Task: estimate the r²SCAN with a full core hole result for an O atom (neighbours Ga at 1.85 Å (which has 4 O), Ga at 1.88 Å (4 O), Ga at 2.00 Å (5 O)) in amorphous In-Ga-Zn-O (In:Ga:Zn = 2:3:1) (defect-free, melt-quenched sample 6, broadened by 1 eV, energy scale aligned to the experimental peak of ZnO) (remark: not checked against measurements; a learned potential made the glass).
Answer: peak cross-section of the O K-edge absorption (1st of 2 peaks) 1.17 Mb and peak cross-section of the O K-edge absorption (2nd of 2 peaks) 1.01 Mb

Task: estimate the r²SCAN with half a core hole result for an O atom (neighbours Zn at 1.97 Å (which has 4 O), In at 2.05 Å (4 O), In at 2.17 Å (6 O), Zn at 2.44 Å (5 O); 2.22 Å from the defect) at an O vacancy (charge +2; the missing O was bonded to 2 In, 1 Ga and 1 Zn; nearest metals Zn at 2.0 Å, Ga at 2.5 Å, In at 2.6 Å, In at 2.7 Å and Ga at 2.8 Å) in amorphous In-Ga-Zn oxide (In:Ga:Zn = 2:1:2) (1 eV broadening, energy scale calibrated to ZnO's measured peak) (remark: not checked against measurements; a learned potential made the glass).
Answer: peak cross-section of the O K-edge absorption (the only peak) 1.02 Mb